Relaxed structures from a DFT study of a free-standing (001) film of 6 cation layers cut from tetragonal (P42/nmc) ZrO2; indexed on a 3.6 × 3.6 × 5.2 Å cell, with 2 NH3 taken up on each face per 26 Å² cell

They can include metastable forms, forms that only their symmetry keeps from distorting, and reference structures, such as a clean host or a free molecule. Many lattices were held, and may come from another functional. Learned potentials proposed many of the starting structures, and made any amorphous part.

A film (12 H, 4 N, 24 O and 12 Zr atoms), relaxed in r2SCAN+rVV10:
52
Lattice="5.0837 0 0 0 5.0837 0 0 0 33.8" pbc="T T F"
H 1.085 2.341 7.006
H 4.375 0.91 7.107
N 1.29 2.673 7.942
N 4.029 0.514 7.972
H 3.005 0.587 8.016
H 1.117 3.682 8.004
H 4.241 4.597 8.011
H 2.296 2.567 8.109
O 1.477 0.167 9.115
O 3.915 3.086 9.343
Zr 0.156 1.549 9.864
Zr 2.663 4.233 10.419
O 1.395 2.714 10.884
O 3.843 0.724 11.194
O 1.275 0.281 11.784
O 3.56 3.389 12.19
Zr 2.333 1.799 12.686
Zr 4.898 4.624 13.047
O 1.042 3.06 13.567
O 3.805 1.083 14.003
O 1.286 0.667 14.407
O 4.058 3.777 14.874
Zr 0.201 2.199 15.369
Zr 2.744 5.025 15.746
O 1.507 3.457 16.243
O 3.823 1.483 16.717
O 1.256 1.06 17.083
O 3.571 4.17 17.557
Zr 2.335 2.601 18.053
Zr 4.877 0.344 18.43
O 1.021 3.85 18.925
O 3.793 1.876 19.392
O 1.274 1.46 19.797
O 4.037 4.567 20.233
Zr 0.18 3.003 20.752
Zr 2.746 0.745 21.113
O 1.518 4.239 21.61
O 3.803 2.264 22.015
O 1.234 1.82 22.606
O 3.683 4.914 22.916
Zr 2.415 3.395 23.38
Zr 4.922 0.996 23.936
O 1.162 4.543 24.457
O 3.599 2.377 24.685
H 2.781 5.062 25.691
N 1.046 2.034 25.829
H 2.069 1.957 25.79
H 0.837 3.035 25.783
H 3.959 3.946 25.796
N 3.787 4.955 25.858
H 0.694 1.644 26.694
H 3.992 0.203 26.794
